{"formula": "tetragonal AsLa2O2", "sg": "I4/mmm, tetragonal", "xc": "r2SCAN", "remark": "without LO-TO splitting", "ω_max(Γ) [cm^-1]": 458}
{"formula": "orthorhombic HgMg3SSe3", "sg": "Amm2, orthorhombic", "xc": "MACE-MPA-0 (machine-learned potential)", "θD from elastic constants [K]": 226.2}
{"formula": "orthorhombic Cd2GaNaS2Se2", "sg": "Fmm2, orthorhombic", "xc": "N12", "hole effective mass (harmonic mean over directions) [m_0]": 0.432}
{"formula": "orthorhombic HfN4NbZr2", "sg": "Pmm2, orthorhombic", "xc": "HSE12+SOC", "calculated band-gap energy [eV]": 0.0}
{"formula": "monoclinic Hf2PtSSe3Te2", "sg": "Cm, monoclinic", "case": "+2% biaxial strain in the (001) plane", "xc": "r2SCAN+D3(BJ)", "longest Te–X distance (X = first-shell neighbor) [Å]": 2.938, "out-of-plane strain ε⊥ for the (001) orientation [%]": -1.355}
{"formula": "delta-tungsten mononitride", "case": "+0.75% shear strain between [0001] and [1-100]", "xc": "HSE06", "lowest optical phonon frequency at Γ (imaginary shown as negative) [cm^-1]": 481.3}
{"formula": "trigonal CdCl6Sr2", "sg": "P-31m, trigonal", "case": "at 1.5 GPa", "xc": "HSE06+D3", "calculated direct gap Eg,dir [eV]": 5.294}
{"formula": "chalcopyrite lithium gallium telluride", "xc": "r2SCAN+D3(BJ)", "hole effective mass (harmonic mean over directions) [m_0]": 0.374}
{"formula": "rhombohedral KLi2P", "sg": "R3m, rhombohedral", "xc": "PET-OMat-S+D3(BJ) (machine-learned potential)", "bulk modulus [GPa]": 25}
{"formula": "RbLaAu2Br6", "sg": "R3", "xc": "r2SCAN+SOC", "remark": "doubtful: it includes the strain energy of another functional's geometry", "formation energy [eV/atom]": -1.3}
{"formula": "cubic Lu4NO3", "sg": "Pm-3m, cubic", "case": "on the lattice of Sc4NO3", "xc": "optB86b-vdW", "density of states within about 0.2 eV of the Fermi energy [states/eV per atom]": 0.219}
{"formula": "rutile germania", "case": "+0.8% uniaxial strain along [110]", "xc": "r2SCAN", "unit cell dimension a [Å]": 4.434, "c-axis length [Å]": 2.870, "theoretical density [g/cm3]": 6.158, "mean distance to the closest neighbouring atom [Å]": 1.881, "minimum distance from Ge to its nearest neighbors [Å]": 1.878, "longest Ge–X distance (X = first-shell neighbor) [Å]": 1.927, "experiment": "unstrained GeO2 (tetragonal, P42/mnm): a = 4.4, c = 2.9 Å, density 6.24 g/cm³"}
{"formula": "cubic CHf4O3", "sg": "Pm-3m, cubic", "xc": "HSE06", "lowest optical phonon frequency at Γ (imaginary shown as negative) [cm^-1]": -229.6}
{"formula": "cubic CuInPtTi", "sg": "F-43m, cubic", "case": "on the lattice of TiNiCuIn", "xc": "PBEsol", "density of states within about 0.2 eV of the Fermi energy [states/eV per atom]": 0.378, "mean magnitude of the group velocity on the Fermi surface [10⁵ m/s]": 2.879}
{"formula": "rhombohedral As2Ba3H3SbZn3", "sg": "R3, rhombohedral", "xc": "PBEsol", "θD from elastic constants [K]": 295.8}
{"formula": "hexagonal AuSb", "sg": "P63/mmc, hexagonal", "xc": "OFR2", "density of states within about 0.2 eV of the Fermi energy [states/eV per atom]": 0.387, "mean magnitude of the group velocity on the Fermi surface [10⁵ m/s]": 8.531}